Calculated properties

| crystal | system | method | remark | enthalpy relative to the separated reactants at 298 K [kJ/mol] |
|---|---|---|---|---|
| product-side complex on the gas-phase ligand-exchange pathway from RuHF4 + SiH4 to RuH2F3 + SiH3F | quartet | r²SCAN-D4//ωB97X-D3(BJ) (ωB97X-V for some structures) | not checked against measurements | -17.9 |
| reactant complex of the gas-phase ligand exchange Al(CH3CH(CH3)O)(CH3)2 + SiCl(CH3)3 → Al(CH3CH(CH3)O)(CH3)Cl + Si(CH3)4 | singlet | r²SCAN-D4//ωB97X-D3(BJ) | not checked against measurements | -37.2 |
| product complex of the gas-phase reaction MoH2Cp2 + Si(OH)3(Si(OH)3) → MoH(Si(OH)3)Cp2 + SiH(OH)3 | singlet; second reactant: a molecular model of an oxygen vacancy, which is an Si-Si bond; surface modeled: silica | PW6B95-D3(BJ)//ωB97X-D3(BJ) | not checked against measurements | -115.7 |
| an intermediate of the gas-phase ligand exchange MoI4 + BCl3 → MoClI3 + BCl2I | triplet, with both the old and the new bonds | ωB97M-V//ωB97X-D3(BJ) | not checked against measurements | 19.0 |
| the reactant complex of the gas-phase ligand exchange SiHCl(CH3)2 + BH3 → SiH2ClCH3 + BH2CH3 | singlet | ωB97M-V//ωB97X-D3(BJ) | not checked against measurements | -60.2 |
| the product complex of the gas-phase protolysis WCl4F + HF → WCl3F2 + HCl | doublet | r²SCAN-D4//ωB97X-D3(BJ) | not checked against measurements; strong spin-orbit coupling is left out | -56.8 |
| an intermediate of the gas-phase reaction Ru(C2H5)Cp(CO)2 + Si(NH2)4 → Ru(C2H5)(NH2)(CO)2 + Si(NH2)3(cyclo[CHCHCHCHCH]) | singlet, with both the old and the new bonds; second reactant: a molecular model of an amino group; surface modeled: silicon nitride | r²SCAN-D4//ωB97X-D3(BJ) | not checked against measurements | 76.6 |
| gas-phase RuHCl(CO)3···BH3 adduct formed prior to ligand exchange to RuH2(CO)3 and BH2Cl | singlet | r²SCAN-D4//ωB97X-D3(BJ) | not checked against measurements | -72.5 |
| entrance-channel complex of the gas-phase WO(OH)3F + H2O → WO(OH)4 + HF protolysis | singlet | ωB97M-V//ωB97X-D3(BJ) | not checked against measurements | -49.4 |
| intermediate complex in the ligand exchange MoO2I2 + BCl3 → MoO2ClI + BCl2I in the gas phase | singlet, with both the old and the new bonds | ωB97M-V//ωB97X-D3(BJ) | not checked against measurements | 43.1 |
| entrance-channel complex of the gas-phase Ti(CH3)Cl3 + H2O2 → Ti(CH3)(OOH)Cl2 + HCl protolysis | singlet | PW6B95-D3(BJ)//ωB97X-D3(BJ) | not checked against measurements | -36.8 |
| reactant complex of the gas-phase ligand exchange Mo((CH3)3CN)2(N(CH3)2)2 + BH3 → MoH((CH3)3CN)2(N(CH3)2) + BH2N(CH3)2 | singlet | r²SCAN-D4//ωB97X-D3(BJ) | not checked against measurements | -175.1 |
| the product complex of the gas-phase protolysis Rh(NH2)2F4 + NH3 → Rh(NH2)3F3 + HF | quartet | PW6B95-D3(BJ)//ωB97X-D3(BJ) | not checked against measurements | -90.7 |
| entrance-channel complex of the gas-phase Sn(NH2)3Cl + NH3 → Sn(NH2)4 + HCl protolysis | singlet | PBE0-D3(BJ)//ωB97X-D3(BJ) | not checked against measurements | -27.5 |
| gas-phase YCl3···SiH2Cl2 adduct formed prior to ligand exchange to YHCl2 and SiHCl3 | singlet | ωB97M-V//ωB97X-D3(BJ) | not checked against measurements | -63.2 |
| an intermediate of the gas-phase protolysis Rh(hfac)(CO)2 + N2H4 → Rh(NH2NH)(CO)2 + Hhfac | singlet, whose only reacting bonds are the old H-N and the new Rh-N; Hhfac: hexafluoroacetylacetone (enol), hfac: hexafluoroacetylacetonate | ωB97M-V//ωB97X-D3(BJ) | not checked against measurements | 12.7 |